Computed values

With r2SCAN, we obtain for Au3Zn2Ga2 in C2/m a N(EF) of 0.30 per eV per atom.